Computed values

We ran PBEsol on hexagonal Cu₅Pt₃ (P6̄m2) and found that its calculated energy band gap is 0.0 eV.